Calculated properties

| Compound | Space group | System | Functional | Result |
|---|---|---|---|---|
| α-hafnium nitride bromide | - | Sc atom occupying a Hf lattice site (Sc_Hf) | derived from HSE06 and from a hydrogen-like model (on r2SCAN+rVV10's band mass) | depth of the dopant acceptor level from the nearest band edge 0.06 eV |
| Mg24CrV5O30 | P1 | - | r2SCAN+U | magnetization M 0.00 μ_B/atom |
| Fe2MnAl | I4/mmm | - | DFT (r2SCAN) | elongation of the equilibrium crystal shape 1.09; Wulff shape flatness 1; Wulff area ratio A_{hkl}/A_total for the dominant form 43 %; mean surface energy of the equilibrium morphology 1.99 J m⁻²; 5 nm particle formation energy 0.096 eV per atom; sphericity of the Wulff shape 0.96 |
| V2AsTe3I | P3m1 | - | r2SCAN+D4 | density ρ 5.99 g/cm³ |
| NaZr2N3 | Immm | - | DFT-PBEsol | ionisation energy of a hydrogen-like donor 1.2 meV; effective Bohr radius of a hydrogenic donor 86.1 Å; static dielectric constant for point-charge screening 70.8 |
| GdMnSc30Te16S32 | Pmm2 | - | hybrid DFT (HSE06) | calculated band gap 0.28 eV |
| TlCuMgCdS4 | I-4 | - | r2SCAN+rVV10 | modulus of rigidity (G) 20 GPa; tensile modulus 54 GPa |
| SrAl2Ge2 | P-3m1 | - | DFT (r2SCAN) | magnetization M 0.00 μ_B/atom |